First-principles data

At the r²SCAN level, InCuPdCo [F-43m] shows a computed energy gap of 0.0 eV.
At the HSE06 level, AgCuO [Cmme] (+2% uniaxial strain along [001], other dimensions held) (remark: doubtful: the step to a band edge, which was taken from another method's bands, may not hold here) shows a computed minimum direct band gap of 1.572 eV.
At the PBE level, GaInAs2 [Cm] (uniaxial [100] strain of +2.4%) shows a V/N of 27 A^3/atom.
At the PBEsol level, a sheet of NbSeSCl2 shows an ionization potential of 5.2 eV.